Simulation summary

Calculations on N at a vacancy trap on the Ru sublattice of RuTi [Pm-3m] (N coordinated by 1 Ru and 4 Ti) with r2SCAN yield a shortest N-Ru distance of 2.01 Å, a shortest N-Ti distance of 2.03 Å and a distance of N from the nearest ideal Ru site (a vacated one) of 1.34 Å.